{"compound": "interstitial H near the interface of Al2O3 on As-terminated GaAs(001)", "system": "1.0 Å into the GaAs from interface 2, the lower As-terminated (001) face of GaAs against Al2O3, bonded to 1 As at charge +1, bonded to 1 As at charge -1", "method": "r²SCAN", "remark": "one site in one model; a metastable level in HSE06; the same calculation in HSE06 missed its lab check", "energy of the 0/-1 transition level relative to the valence-band edge of GaAs [eV]": 0.33}
{"compound": "As vacancy near the HfO₂/Ga-terminated GaAs(001) interface", "system": "1.8 Å into the GaAs from interface 1, the upper cation-terminated (001) face of GaAs against HfO2, at a site bonded to 4 Ga", "method": "HISS", "remark": "one site in one model; one charge is only metastable; the defect moves or rebonds away from this site; not converged with the cell's size; the same calculation in HSE06 missed its lab check", "energy of the -3/-4 transition level relative to the valence-band edge of GaAs [eV]": 2.76}